Calculated properties

r²SCAN+rVV10 gives the reaction H* → H(g) (desorption of a radical) at a surface In atom at the trench's edge on otherwise clean InAs(001)-β2(2×4) surface (a neighbouring As bears nothing, 2.96 nm² cell) an In–H bond length in the reactant state, before scission of 1.73 Å.
r²SCAN ΔSCF on r²SCAN+rVV10 geometries gives a Si atom (in Cl2Si; bonded to 2 Cl, and to 2 O of the surface) of the adsorbed product of the step O-H* + O-SiCl3* → (O)2SiCl2* + HCl (earlier: SiCl4 binds at O-H and loses Cl as HCl) on α-cristobalite SiO2(101) with 4.9 Q³ silanols/nm² (coverage 0.61 per nm²) (remark: not checked against measurements; the product may have lower forms) a ΔBE(Si 2p3/2) vs. gas-phase SiCl4 (reference Si bonded to 4 Cl) of -0.55 eV, an initial-state contribution to the silicon 2p3/2 chemical shift from silicon with 4 bonded chlorine neighbours in SiCl4 vapour of -0.18 eV and a Si 2p3/2 core-level shift minus its initial-state part, relative to Si bonded to 4 Cl in gas-phase SiCl4 of -0.37 eV.